Within r²SCAN, Ni7Ga (Fm-3m) is found to have a net spin moment of 0.51 μB/atom.
Ag2Cr3NbS8 (P2221) was studied in r²SCAN, where its net spin moment equals 0.00 μB/atom.
Within r2SCAN+rVV10, C8H10N4NiO6 (P2_1/c) is found to have a net spin moment of 0.07 μB/atom.
GdSnGe (Cmcm) was studied in r²SCAN, where its net spin moment equals 0.00 μB/atom.
V4CrGa (C2/m) was studied in r²SCAN, where its net spin moment equals 0.00 μB/atom.
CePu2O4 (Fd-3m) was studied in r2SCAN+U, where its net spin moment equals 1.71 μB/atom.
V2FeCo2 (Cmc2_1) was studied in r²SCAN, where its net spin moment equals 0.00 μB/atom.
Within r²SCAN, Ce4NpO10 (I4/mmm) is found to have a net spin moment of 0.20 μB/atom.
Within r2SCAN+rVV10, Cs3Ce2BiSe6 (C2/m) is found to have a net spin moment of 0.17 μB/atom.
Within r2SCAN+rVV10, TlSc2I6 (C2/m) is found to have a net spin moment of 0.00 μB/atom.
Within r2SCAN+U, Co2Cr3O12 (Pbcn) is found to have a net spin moment of 0.00 μB/atom.
Within r2SCAN+U+rVV10, Pb5Cu2(CO3)(SO4)3(OH)6 (Pmn2_1) is found to have a net spin moment of 0.00 μB/atom.
WCrPt6 (P4/mmm) was studied in r²SCAN, where its net spin moment equals 0.55 μB/atom.
Within r²SCAN, VAu8 (I4/mmm) is found to have a net spin moment of 0.00 μB/atom.
Within r2SCAN+U+rVV10, InVF2 (R-3m) is found to have a net spin moment of 0.00 μB/atom.
Co2Pd (I4/mmm) was studied in r²SCAN, where its net spin moment equals 1.43 μB/atom.